Calculated properties

crystal & space group & case & method & remark & result \\
\hline
In2CTe & R3m & +2% biaxial strain in the (0001) plane & PBE+D4 & - & energy difference ΔE with respect to the unstrained lattice 7.922 meV per atom; mean in-plane normal stress in the tension-positive convention 2.434 GPa \\
hexagonal Cu1 Lu3 S3 Te2 & P6̄2m & (101̄0) in-plane biaxial strain of +1.5% & MACE-MPA-0 (machine-learned potential) & - & energy difference ΔE with respect to the unstrained lattice 0.614 meV per atom; mean in-plane normal stress in the tension-positive convention 0.464 GPa \\
hexagonal Au1 Ga1 Hf1 & P6̄m2 & (0001) in-plane biaxial strain of +1.5% & PET-OMat-S (machine-learned potential) & - & energy difference ΔE with respect to the unstrained lattice 2.882 meV per atom; mean in-plane normal stress in the tension-positive convention 1.773 GPa \\
rhombohedral Al1 As3 Ga4 P2 & R3m & (0001) in-plane biaxial strain of -0.75% & PET-OMat-S+D3(BJ) (machine-learned potential) & - & energy difference ΔE with respect to the unstrained lattice 1.228 meV per atom; mean in-plane normal stress in the tension-positive convention -1.253 GPa \\
BaSrP4O12 & P2/m & +2.25% shear strain between [100] and [010] & DFT-PBEsol & - & energy difference ΔE with respect to the unstrained lattice 2.107 meV per atom; shear stress component 2.743 GPa \\
cubic Ba1 O6 Sr1 Ti2 & Fm3̄m & (001) in-plane biaxial strain of +3% & PET-OMat-S (machine-learned potential) & - & energy difference ΔE with respect to the unstrained lattice 20.79 meV per atom; mean in-plane normal stress in the tension-positive convention 8.234 GPa \\
tetragonal Hf1 O4 Zr1 & P4̄m2 & (001) in-plane biaxial strain of -1.5% & PET-OMat-S (machine-learned potential) & - & energy difference ΔE with respect to the unstrained lattice 9.021 meV per atom; mean in-plane normal stress in the tension-positive convention -8.597 GPa \\
MnNbS4 & Amm2 & +0.8% biaxial strain in the (100) plane & rev-vdW-DF2 & doubtful & energy difference ΔE with respect to the unstrained lattice 0.938 meV per atom \\
monoclinic Al4 Ga1 P5 & Cm & (001) in-plane biaxial strain of +1% & PET-OMAD-S+D3(BJ) (machine-learned potential) & - & energy difference ΔE with respect to the unstrained lattice 1.753 meV per atom; mean in-plane normal stress in the tension-positive convention 1.403 GPa \\
Cd2MgS3 & P3m1 & +3.6% biaxial strain in the (0001) plane & PET-OMat-S (machine-learned potential) & - & energy difference ΔE with respect to the unstrained lattice 18.44 meV per atom; mean in-plane normal stress in the tension-positive convention 3.191 GPa \\
monoclinic Hg1 S2 Se2 Zn3 & Cm & ε_[100] = -1.5%, uniaxial & DFT-r2SCAN & - & energy difference ΔE with respect to the unstrained lattice 1.403 meV per atom; applied uniaxial stress (σ > 0 for tension) -1.258 GPa \\
orthorhombic Mo2 S3 Se1 & Pmm2 & under biaxial strain of +3.6% in the (010) plane, other dimensions fixed & PBE+D3(BJ) & - & energy difference ΔE with respect to the unstrained lattice 35.23 meV per atom; mean in-plane normal stress in the tension-positive convention 8.392 GPa \\
monoclinic Ge1 O8 Si2 W1 & C2/m & +1% strain along [010], no Poisson relaxation & DFT-PBEsol & - & energy difference ΔE with respect to the unstrained lattice 1.294 meV per atom; applied uniaxial stress (σ > 0 for tension) 5.109 GPa \\
monoclinic C5 Ge3 Si4 Sn4 & Pm & (100) in-plane biaxial strain of -2.25% & DFT-r2SCAN & doubtful & energy difference ΔE with respect to the unstrained lattice 13.32 meV per atom \\
CdZnTe2 & P3m1 & -1.5% uniaxial strain along [11-20] & DFT-PBEsol & - & energy difference ΔE with respect to the unstrained lattice 1.154 meV per atom; applied uniaxial stress (σ > 0 for tension) -0.757 GPa \\
orthorhombic S2 Si1 Ti1 & Pmm2 & ε_[100] = +0.5%, uniaxial & DFT (LDA) & doubtful: it includes the strain energy of another functional's geometry & energy difference ΔE with respect to the unstrained lattice 0.437 meV per atom \\
orthorhombic Pt3 Sn2 Zn3 & Pmm2 & (010) in-plane biaxial strain of +2% & DFT-PBE & doubtful & energy difference ΔE with respect to the unstrained lattice 6.103 meV per atom \\
monoclinic O8 Si3 Sn1 & P2/m & +5.4% shear, axes [010] and [100] & rigid-ion Morse (force field) & - & energy difference ΔE with respect to the unstrained lattice 7.755 meV per atom; shear stress component 5.394 GPa \\
CsCl-type AuMg & - & ε_[001] = +2.4%, uniaxial & PET-OMat-S (machine-learned potential) & - & energy difference ΔE with respect to the unstrained lattice 1.532 meV per atom; applied uniaxial stress (σ > 0 for tension) 1.118 GPa \\
cubic Mg1 Mn2 S4 & Fd3̄m & ε_[110] = -3%, uniaxial & PET-OMat-S (machine-learned potential) & - & energy difference ΔE with respect to the unstrained lattice -8.501 meV per atom; applied uniaxial stress (σ > 0 for tension) 1.426 GPa \\
trigonal Mo1 S1 Se1 & P3̄m1 & (0001) in-plane biaxial strain of +1.2% & GFN1-xTB (tight binding) & doubtful: it relaxed to a cell whose proportions differ from the given one's by over 8% & energy difference ΔE with respect to the unstrained lattice 2.861 meV per atom; mean in-plane normal stress in the tension-positive convention 1.947 GPa \\
marcasite-type RuSb₂ & - & (001) in-plane biaxial strain of +2% & PET-OMat-S+D3(BJ) (machine-learned potential) & - & energy difference ΔE with respect to the unstrained lattice 16.58 meV per atom; mean in-plane normal stress in the tension-positive convention 5.987 GPa \\
21R-SiC & R3m & +0.8% biaxial strain in the (0001) plane & Tersoff (force field) & - & energy difference ΔE with respect to the unstrained lattice 2.418 meV per atom; mean in-plane normal stress in the tension-positive convention 4.604 GPa \\
In4PAsSb2 & Cm & +2% biaxial strain in the (001) plane & DFT-PBEsol & - & energy difference ΔE with respect to the unstrained lattice 5.676 meV per atom; mean in-plane normal stress in the tension-positive convention 1.486 GPa \\
HfZr5N6 & C2/m & +1% biaxial strain in the (100) plane & PET-OMAD-S (machine-learned potential) & - & energy difference ΔE with respect to the unstrained lattice 3.246 meV per atom; mean in-plane normal stress in the tension-positive convention 4.349 GPa \\
monoclinic In6 P5 Sb1 & Cm & ε_[100] = +1%, uniaxial & DFT-PBEsol & - & energy difference ΔE with respect to the unstrained lattice 0.472 meV per atom; applied uniaxial stress (σ > 0 for tension) 0.570 GPa \\
monoclinic As1 Ga1 In1 P1 & Cm & +1.5% strain along [010], no Poisson relaxation & PET-OMAD-S (machine-learned potential) & - & energy difference ΔE with respect to the unstrained lattice 1.849 meV per atom; applied uniaxial stress (σ > 0 for tension) 1.628 GPa \\
orthorhombic Co1 Fe3 Ni4 Pd4 & Pmm2 & (001) in-plane biaxial strain of -0.8% & MACE-MPA-0 (machine-learned potential) & - & energy difference ΔE with respect to the unstrained lattice 1.326 meV per atom; mean in-plane normal stress in the tension-positive convention -2.097 GPa \\
monoclinic Al5 Ga1 P6 & Cm & ε_[010] = -2.4%, uniaxial & GFN1-xTB (tight binding) & - & energy difference ΔE with respect to the unstrained lattice 4.106 meV per atom; applied uniaxial stress (σ > 0 for tension) -2.601 GPa \\
rhombohedral Cr3 Li2 O8 Te1 & R3̄m & under biaxial strain of +2.25% in the (101̄0) plane, other dimensions fixed & PET-OMat-S (machine-learned potential) & - & energy difference ΔE with respect to the unstrained lattice 9.352 meV per atom; mean in-plane normal stress in the tension-positive convention 5.660 GPa \\
SbTiNbO6 & P-1 & +1% biaxial strain in the (001) plane, other dimensions held & PET-MAD-S 1.6 (machine-learned potential) & - & energy difference ΔE with respect to the unstrained lattice 1.838 meV per atom; mean in-plane normal stress in the tension-positive convention 2.354 GPa \\
Bi2RuFeO6 & R3 & +0.8% uniaxial strain along [0001] & MACE-MPA-0 (machine-learned potential) & - & energy difference ΔE with respect to the unstrained lattice 0.234 meV per atom; applied uniaxial stress (σ > 0 for tension) 0.705 GPa \\